{"compound": "CHC(CF₃)O* + O* → CC(CF₃)O* + OH* step on the (100) surface of Rh", "method": "harmonic transition-state theory on rev-vdW-DF2", "remark": "this method missed its lab check on barriers", "common logarithm of the rate constant of the forward reaction in s⁻¹ per site, at 200 °C and unit coverages": 4.5, "common logarithm of the rate constant of the forward reaction in s⁻¹ per site, at 300 °C and unit coverages": 5.9, "common logarithm of the rate constant of the forward reaction in s⁻¹ per site, at 400 °C and unit coverages": 6.9, "300 °C reverse rate constant per site at unit coverages, log10(k/s⁻¹)": 7.3}
{"compound": "reaction Ru(CH2CHCHCH2)(PhEt)* → Ru(cyclo[C(CH2CH2)CHCHCHCHCH])(CH2CHCHCH2)* + H* on Ru(10-15) precovered with 5.9 NH per nm²", "system": "1.69 nm² cell, PhEt: ethylbenzene", "method": "harmonic transition-state theory on RPBE//rev-vdW-DF2", "remark": "the layer rearranges into a higher form than its reference, and a lower one may exist; the barrier may be far too high, as the path may not begin at the reactant's lowest pose; the search may have missed a lower arrangement of the layer; may be too fast, as any rise to the separated fragments isn't counted; the reactant is unbound in this method, so this means little", "log10 of the forward rate coefficient in s⁻¹ at 200 °C": -3.1, "log10 of the forward rate coefficient in s⁻¹ at 300 °C": -0.5, "log10 of the forward rate coefficient in s⁻¹ at 400 °C": 1.4}
{"compound": "the reaction IrCp(CO)2* → IrCp(CO)* + CO* on Ir(211) precovered with 7.7 CO per nm²", "system": "1.82 nm² cell", "method": "harmonic transition-state theory on r²SCAN+rVV10//rev-vdW-DF2", "remark": "the same calculation in rev-vdW-DF2 missed its lab check on clean surfaces' barriers; an adsorbate's ring lies on the surface, and has nearly left its metal; an adsorbed state may be short-lived; may be too fast, as any rise to the separated fragments isn't counted", "log10 of the forward rate coefficient in s⁻¹ at 200 °C": 12.2, "log10 of the forward rate coefficient in s⁻¹ at 300 °C": 12.3, "log10 of the forward rate coefficient in s⁻¹ at 400 °C": 12.4}
{"compound": "elementary step CH₃CH₂OH* → CH₃CHOH* + H* on CH₂CHCH₂-covered Mo(110) with 2.7 preadsorbed CH₂CHCH₂ per nm²", "system": "1.12 nm² cell", "method": "harmonic transition-state theory on RPBE//rev-vdW-DF2", "remark": "the reactant is unbound in this method, so this means little", "log10 of the forward rate coefficient in s⁻¹ at 200 °C": 5.3, "log10 of the forward rate coefficient in s⁻¹ at 300 °C": 6.6, "log10 of the forward rate coefficient in s⁻¹ at 400 °C": 7.6}